Calculated properties

When a (010) slab of CrV (Cmmm) (10.4 Å film) is calculated with mBEEF, the work function φ is 4.91 eV.
When Te substituting for S in Hf2S (P63/mmc) (1 in 8) is calculated with MACE-MPA-0 (machine-learned potential), the substitution energy E_sub is 2.27 eV.
When a Zr substitutional on Co (Zr_Co) (site 1 of 2) in C14 Co2Ta (P6_3/mmc) (1 in 24) is calculated with r2SCAN (remark: doubtful: two programs disagree under PBEsol), the total spin moment m_s of the cell is 35.27 μ_B.
We ran optB88-vdW on the neutral vanadium vacancy (Vac_V) (site 1 of 2) in HfV2MgO6 (R3) (40-atom cell) and found that its total spin moment m_s of the cell is 11 μ_B and its highest spin magnetic moment among all atomic sites is 1.780 μ_B.
We ran HSE06 on a (010) slab of Al3BP3As (Pmm2) (9.3 Å film) and found that its average nearest-neighbour interatomic distance is 2.234 Å, its film thickness t from the outermost nuclear positions is 8.082 Å and its shortest interatomic distance is 1.931 Å.
We ran r²SCAN+D3(BJ) on the (11-20) surface of TiWN2 (P3m1) (7.6 Å film) and found that its surface energy γ is 1.59 J/m².
When a Sb substitutional on Hf (Sb_Hf) (next to 6 S) in a sheet of TiHf2S5Se (16.7% Sb) is calculated with sX-LDA, the highest spin magnetic moment among all atomic sites is 0.119 μ_B.
We ran optB88-vdW+U on a Se substitutional on O (Se_O) (3-fold site) in SnMn2ZnO6 (R3) (1 in 24) and found that its total spin moment m_s of the cell is 32 μ_B and its highest spin magnetic moment among all atomic sites is 4.160 μ_B.
When a neutral Sc self-interstitial (Sc_i) in Ga5Cu6Sc3 (C2/m) (28-atom cell) is calculated with LDA, the electronic density of states near the Fermi level (within about 0.4 eV) is 0.462 states/eV per atom.
When a (010) slab of InScYN3 (Pmmn) (9.4 Å film) is calculated with PET-OMat-S (machine-learned potential), the surface energy γ is 0.81 J/m².
We ran PBEsol+DMFT on PtFe3 (Pm-3n) and found that its largest persistent d-electron local moment in the paramagnet is 2.250 μ_B and its max. d-shell μ_inst is 2.612 μ_B.
We ran rMS-RPBEl on Cl substituting for O in Sr2MnGe2OS6 (P-421m) (1 in 4) (remark: not the ground state) and found that its calculated max. energy gap near E_F is 1.343 eV and its calculated E_gap (HOMO-LUMO) is 0.237 eV. As measured, undoped Sr2MnGe2OS6 (tetragonal, P-421m) has a band gap of 3.51 eV.
When a Hg substitutional on Ga (Hg_Ga) (6-fold site) in Ga3K (F222) (1 in 18) is calculated with PBEsol, the calculated E_gap (HOMO-LUMO) is 0.000 eV.
When the (11-20) surface of Pb3CdTe4 (R-3m) (11.2 Å film) is calculated with SOGGA, the calculated smallest direct gap is 0.765 eV.
When GeHfO3 (R3m) is calculated with r2SCAN, the calculated band gap is 4.03 eV.
When a Cl substitutional on O (Cl_O) in a sheet of NiO2 (nickel dioxide) (1 in 24) is calculated with r²SCAN+rVV10, the total spin moment m_s of the cell is 1 μ_B.
We ran B3PW91 on a neutral Te-on-Pb antisite (next to 1 Se and 5 Te) in Pb4Cd3SeTe6 (P-1) (28-atom cell) and found that its calculated max. energy gap near E_F is 1.028 eV and its calculated E_gap (HOMO-LUMO) is 1.028 eV.
When AlLiRb2F6 (P-3m1) is calculated with SevenNet-l3i5 (machine-learned potential), the ΔH_f is -3.23 eV atom⁻¹.
When a Hf substitutional on Ag (Hf_Ag) (4-fold site) in Ag6SiSO8 (I4_1/amd) (1 in 12) is calculated with LDA (remark: doubtful), the total spin moment m_s of the cell is 0.001 μ_B and the highest spin magnetic moment among all atomic sites is 0.000 μ_B.
We ran HSE06 on an Ag substitutional on Hf (Ag_Hf) in CoHfSi (Pnma) (1 in 8) and found that its electronic density of states near the Fermi level (within about 0.4 eV) is 0.392 states/eV per atom.
When a (110) slab of Al3Sc2La (P4/mmm) (4.9 Å film) is calculated with HSE06 (remark: doubtful: it includes the strain energy of another functional's geometry), the surface energy γ is 1.10 J/m².
When RuSrBa2Sb2O6 (P-3m1) is calculated with MACE-MPA-0 (machine-learned potential), the ΔH_f is -1.74 eV atom⁻¹.
When Zn4HgSeTe4 (Cm) is calculated with PBEsol, the lowest zone-center optical phonon frequency (negative if imaginary) is 25.85 cm⁻¹.
We ran mTASK on a (100) thin film of AgAuSc (about 9 Å thick) and found that its work function φ is 3.13 eV.